tetragonal N3 Sc2 Ti1 (I4/mmm) | PBEsol with the coupling to phonons | Sommerfeld coefficient γ 4.32 mJ/(mol K²)
TlI-type SnS | HSE | computed band gap 0.7 eV [experimental value: SnS (herzenbergite, Pnma): band gap = 1.1 eV (indirect)]